SOGGA run on HfZrSn (space group P31m), Ti substituting for Hf, 1 in 9 finished: substitution energy E_sub = 0.0 eV
r2SCAN+D3(BJ) run on BiLa4As2Se (space group P2/m), Va_As^{0} defect (site 1 of 2), 32-atom cell, from the pure elements finished: E_form = 4.6 eV
TM run on PdYAs2 (space group P4/nmm) (remark: doubtful: it includes the strain energy of another functional's geometry) finished: formation energy from the elements = -1.0 eV atom⁻¹
r2SCAN meta-GGA run on Nb3Ti2CN4 (space group P-6m2), N_C^{0} defect, 40-atom cell finished: average displacement of first-nearest-neighbor atoms away from the defect site = -0.001 Å, maximum change in position of a host atom = 0.025 Å
r2SCAN+rVV10 run on ordered Sn0.0625Ge0.0625Si0.875 (space group R3m), Va_Si^{0} defect (site 7 of 14), 48-atom cell, from the pure elements (remark: doubtful) finished: E_form = 3.8 eV
SOGGA run on Sn3Pd2RhYLa2, film, in (010) orientation,, about 13 Å thick ({10-10} on the underlying hexagonal axes) finished: DOS near EF (about ±0.2 eV) = 0.605 states/eV per atom
r2SCAN meta-GGA run on Li5PS4Cl2 (space group Amm2), Bi_S defect (4-fold site), 6.25% Bi (remark: doubtful) finished: total magnetic moment per cell = 1 μ_B
r2SCAN+D3(BJ)-ATM run on Nb3S4 (space group P63/m), Te substituting for S (6-fold site), 1 in 16 finished: substitution energy E_sub = 2.7 eV
HISS+SOC run on Al2Te5 (space group C2/m), 2D sheet, 2 layers finished: electron affinity χ = 3.6 eV
SCAN+rVV10 run on CdNaCsO2 (space group C2/c) finished: formation energy from the elements = -1.4 eV atom⁻¹
GGA-PBEsol run on Y3Se2(10-11) slab (space group R-3c), 8.5 Å film finished: surface energy = 1.0 J/m²
HSE06 hybrid DFT run on ordered Sc0.5Al0.5N (space group P2/m), H_i^{0} defect, 24-atom cell, from the pure elements (remark: doubtful: it includes the strain energy of another functional's geometry) finished: E_form = 2.4 eV
SevenNet-0 (machine-learned potential) run on Ca2Hf3ZrIr4 (space group C222) finished: transverse elastic wave velocity in the polycrystal = 1.427 km/s, θD^el = 171.1 K
r2SCAN meta-GGA run on Sr2AsAt (space group R-3m) finished: bulk modulus B = 28 GPa
r2SCAN meta-GGA run on ordered MoS0.5Se0.5Te (space group Cm), 2D sheet, 4 layers (remark: doubtful) finished: electron affinity χ = 4.4 eV
r2SCAN+D3(BJ) run on orange HgI2 (space group I41/amd) finished: calculated direct gap Eg,dir = 1.592 eV; vs expt.: HgI2 (red tetragonal, P42/nmc): band gap 2.1 eV (300 K)
HSE06 hybrid DFT run on Hf2C (space group Fd-3m), Nb_Hf defect, 1 in 32 finished: calculated electronic gap between occupied and empty levels = 0.000 eV
PBEsol+DMFT run on Pd3VTe8 (space group C2/m), P_Te defect (site 1 of 3), 1 in 24 (remark: not the ground state) finished: maximum dynamically screened moment of a d shell in the paramagnetic state = 2.164 μ_B, maximum instantaneous local moment of a d shell = 2.636 μ_B
r2SCAN meta-GGA run on Cu3Ti3S8 (space group R-3m) finished: formation energy from the elements = -1.1 eV atom⁻¹
TM run on stannite Cu2HgSnSe4 (space group I-42m), Pd substituting for Cu, 1 in 8 (remark: doubtful: the cell isn't fully relaxed) finished: substitution energy E_sub = 0.7 eV
HSE06 hybrid DFT run on Cs2PbF2Cl2 (space group I4/mmm), (100) surface, 4.9 Å film finished: IP = 6.3 eV
GGA-PBEsol run on H2FePO5 (space group C2/c), Mn_Fe defect, 1 in 4 (remark: not the ground state; doubtful: the cell isn't fully relaxed) finished: total magnetic moment per cell = 19 μ_B, highest spin magnetic moment among all atomic sites = 3.910 μ_B
GGA-PBEsol run on Ni6SrP2 (space group P4/mmm), Va_P^{0} defect, 36-atom cell finished: DOS near EF (about ±0.4 eV) = 1.212 states/eV per atom, total magnetic moment per cell = 0.000 μ_B, highest spin magnetic moment among all atomic sites = 0.000 μ_B
DFT-LDA run on MgIrP (space group Pnma), (100) surface, 6.4 Å film finished: DOS near EF (about ±0.2 eV) = 0.494 states/eV per atom